Calculated properties

Crystal  System  Theory  Remark  Result
OH-terminated amorphous SiO₂ (4.1 OH nm⁻²)  C atom (in a molecule with no bond to the surface; bonded to 2 H and 2 C; one of 2 alike) of intact adsorbed BuPO3H2, surface coverage 0.69 nm⁻²  HSE06 ΔSCF on r2SCAN+rVV10 geometries  not checked against measurements; one small patch, and a learned potential made the glass; the surface is metastable, as it has a lower form  core-level C 1s binding-energy shift (relative to C bonded to 2 H and 2 C in gaseous BuPO3H2, 1.52 and 1.52 Å from its heavy neighbours) -0.73 eV
amorphous HfO₂ surface with an OH density of 6.7 nm⁻²  reaction O-[C5H13O2Si]* + HfCp(NMe2)3 → O-Hf(C5H5)(NMe2)2* + [C5H13O2Si]NMe2* (HfCp(NMe2)3 = (cyclopentadienyl)tris(dimethylamido)hafnium) at a full inhibitor layer of trimethoxy(propyl)silane (bound by Si(nPr)(OMe)3 + H* → SiC5H13O2* + CH4O; 2.5 per nm²), less one molecule per cell,, 10 Pa gas pressure, 1.19 nm² cell  transition-state theory on HSE06-D3(BJ)//r2SCAN+rVV10  not checked against measurements; a higher saddle may lie on the way; an unconfirmed saddle; one patch of a glass that a learned potential made; with estimated vibrations  log10 of the rate constant of the reaction from the adsorbed state in s⁻¹ (250 °C) -10.4
gaseous AlH(OtBu)  name: (tert-butoxo)hydridoaluminium  binary-encounter-Bethe (BEB) theory on Hartree-Fock orbitals with an ωB97M-V threshold  not checked against measurements  total electron-impact ionization cross section at 50 eV 14.5 Å²; total electron-impact ionization cross section at 70 eV 15.3 Å²; total electron-impact ionization cross section at 100 eV 14.8 Å²; total electron-impact ionization cross section at 200 eV 11.7 Å²; total electron-impact ionization cross section at 500 eV 6.83 Å²; total electron-impact ionization cross section at 1000 eV 4.13 Å²
hydroxylated m-ZrO₂(1̄11) with 4.5 bridging OH/nm²  reaction O-[C3H9Si]* + Hf(NMe2)4 → O-Hf(NMe2)3* + [C3H9Si]NMe2 (Hf(NMe2)4 = tetrakis(dimethylamido)hafnium) at a full inhibitor layer of (dimethylamino)trimethylsilane (bound by SiMe3(NMe2) + H* → SiC3H9* + C2H7N; 3.0 per nm²), 10 Pa gas pressure, 1.33 nm² cell  transition-state theory on HSE06-D3(BJ)//r2SCAN+rVV10  not checked against measurements; from a constrained structure, not a true saddle; the final products' energy is unknown; with estimated vibrations  log10 of the net rate per site in s⁻¹, ignoring competing reactions (150 °C) -49.8; log10 of the net rate per site in s⁻¹, ignoring competing reactions (250 °C) -41.9; log10 of the net rate per site in s⁻¹, ignoring competing reactions (350 °C) -36.5